Computed values

| Compound | Space group | Case | Theory | Result |
|---|---|---|---|---|
| Ge2Ga2Te5 | P-3m1 | - | PET-OMat-S (machine-learned potential) | volume 28 Å³ per atom |
| Zn2CdMgO4 | Amm2 | - | DFT (PBEsol) | lattice constant a 3.319 Å; lattice constant b 7.854 Å; lattice constant c 8.264 Å; density 5.110 g/cm³; mean distance to the nearest neighbour 1.989 Å; shortest distance from Mg to its first shell of neighbours 1.978 Å |
| PtCoW2P2 | Pmn21 | -1.5% biaxial strain parallel to (001) | DFT (PBE) | longest distance from Co to its first shell of neighbours 2.179 Å; strain normal to the (001) plane 1.444 % |
| ordered Ta0.5Nb0.5P | Imm2 | - | DFT (PBE) | energy of formation -1.0 eV per atom |
| Li2Ca2Mg2O5 | P-3m1 | - | DFT (PBE) | density 3.096 g/cm³; mean distance to the nearest neighbour 2.167 Å; lattice constant a 3.227 Å; lattice constant c 13.24 Å; mean distance from the Ca site to its 6 nearest neighbours 2.355 Å |
| ordered Ga0.75Al0.25N | Cm | - | GFN1-xTB (tight binding) | volume 13 Å³ per atom |
| Ti2MgSrO6 | I4mm | - | DFT (PBEsol) | volume 12 Å³ per atom |
| Ga2AlScN4 | R3m | +1.6% biaxial strain parallel to (0001) | vdW-DF | volume 11 Å³ per atom |